DFT results

Within GGA-PBEsol, Sn<sub>2</sub>Ge<sub>4</sub>SiC (Fmm2, orthorhombic) (+2.4% [001] uniaxial strain, lateral dimensions fixed) is found to have a lowest zone-centre optic mode frequency (negative when imaginary) of 73.01 1/cm.
AlCo<sub>2</sub>Si (Fm-3m, cubic) was studied in GGA-PBEsol, where its lowest zone-centre optic mode frequency (negative when imaginary) equals 237.9 1/cm.